Calculations on Sr8Ca8Y7BeRu8O48 [P1] with DFT (r2SCAN) yield a G-modulus of 69 GPa and an elastic modulus (E) of 177 GPa.

With G0W0 with spin-orbit coupling, we obtain for Be2B7N7Te2 [P3] a calculated band gap of 3.01 eV.

Calculations on Zn2Be4SeS5 [Cm] with a search for surface states (r²SCAN+rVV10) (remark: may differ on a face or cut of like energy) yield a calculated in-gap extent of unoccupied surface states below the bulk CBM of 0.03 eV and a calculated part of the energy gap E_g taken up by surface states of 0.03 eV.

With r²SCAN+rVV10, we obtain for Na4Ag2MnCl8 [Pmmm] (remark: the magnetic order is undecided) a net spin moment of 0.33 μB per atom.

Calculations on Ti2Se3S [R-3m] with DFT (r2SCAN) yield a theoretical density of 4.62 g/cc, an E_compound − E_competing phases of 24 meV atom⁻¹, a cohesion energy of 4.64 eV per atom and a D(E_F) of 0.04 per eV per atom.

Calculations on IrPdInSn [Cmcm] with a learned potential, on a structure that the potential relaxed and DFT didn't yield a volume after relaxation with a machine-learning interatomic potential instead of DFT of 17.67 Å³/atom, an energy of formation ΔE_f from a machine-learned interatomic potential at the geometry optimized with that potential rather than DFT of -0.351 eV per atom and a MLIP energy above competing phases (MLIP-relaxed structure, no DFT relaxation) of 99 meV atom⁻¹.

Calculations on MoPt2 [Immm] with DFT (r2SCAN) yield a net spin moment of 0.00 μB per atom.

With hybrid DFT (HSE06), we obtain for Li3Zn4GaAl2Si10S10 [C2/m] a calculated E_g^dir of 1.17 eV.

With DFT (r2SCAN), we obtain for the (211) surface of Cu3Se2 [Imma] a work function Φ of 5.28 eV.

Calculations on BaIr4Sb12 [Im-3] with r²SCAN+rVV10 yield a net spin moment of 0.00 μB per atom.

With r²SCAN+U, we obtain for AgFeW2O8 [P2/c] a G-modulus of 43 GPa and an elastic modulus (E) of 115 GPa.

With hybrid DFT (HSE06), we obtain for BaCuScSe3 [Cmcm] a net spin moment of 0.00 μB per atom.

With DFT (r2SCAN), we obtain for iridarsenite (IrAs2) [P21/c] a net spin moment of 0.00 μB per atom.

With DFT (r2SCAN), we obtain for B3AsP2 [Cmc2_1] a calculated band gap of 1.34 eV.

Calculations on Nb4SiC3 MAX phase with DFT (r2SCAN) yield a formation energy from the elements of -0.61 eV per atom.

With r²SCAN+rVV10, we obtain for Sr3SnH2 [Cmcm] a formation energy from the elements of -0.72 eV per atom.

With r²SCAN+U, we obtain for LiFeAl4O8 [F-43m] a maximum magnetic moment on an individual atom of 3.88 μ_B, a magnetic polarization J of 0.00 T and a ferromagnetic stabilization energy relative to the lowest competing magnetic order of -19 meV per magnetic atom.

Calculations on LaCdPSe [P3m1] with r²SCAN+rVV10 yield a V/N of 27.6 Å³/atom.

With DFT (r2SCAN), we obtain for Pd3Ge [Pnma] a formation energy from the elements of -0.44 eV per atom.

Calculations on V2WCr2As4 [C2/m] with DFT-PBEsol yield a net spin moment of 0.00 μB per atom.

Calculations on Hf3Au4Sn4 [I-42m] with hybrid DFT (HSE06) yield a calculated E_g^dir of 1.28 eV and a calculated band-gap energy (incl. SOC) of 0.60 eV.

With DFT (r2SCAN), we obtain for ZnScAlO4 [R3m] a formation energy from the elements of -3.01 eV per atom.

With hybrid DFT (HSE06), we obtain for Cd2Zn4(NH2)3F9 [Cmc21] a formation energy from the elements of -1.50 eV per atom.

Calculations on K3Au3Br8 [C2/c] with hybrid DFT (HSE06) yield a calculated E_g^dir of 0.83 eV and a calculated band-gap energy (incl. SOC) of 0.81 eV.

Calculations on ScFeP [Pnma] with DFT (r2SCAN) yield a V/N of 14.4 Å³/atom.

With DFT (r2SCAN), we obtain for HfMo8Al [C2/m] a formation energy from the elements of -0.05 eV per atom.

With hybrid DFT (HSE06), we obtain for Ca5Sn2As6 [P2/m] a calculated band gap of 0.43 eV.

Calculations on Tl2WO6 [Aea2] with DFT (r2SCAN) yield a donor level depth E_C − E_D (hydrogenic model) of 9.4 meV, a hydrogenic donor radius of 38.2 Å and a static permittivity ε_s in the screened Coulomb potential of a point charge of 20.1.

With DFT (r2SCAN), we obtain for Ti3VO6 [Pc] a formation energy from the elements of -3.07 eV per atom.

With DFT (r2SCAN), we obtain for the Cu interstitial in Mg3In28CrN32 [P3m1] a lattice volume expansion due to a single copper interstitial of 15.2 Å^3 and a total magnetic moment of the cell with one extra Cu atom relative to the pristine cell of 0.89 μ_B.

With r²SCAN+rVV10, we obtain for Cs2InBTe5 [P-1] a formation energy from the elements of -0.60 eV per atom.

With DFT (r2SCAN), we obtain for a (10-1) slab of Cs12TiSn3Te12 [P1] a surface energy of 0.18 J m-2.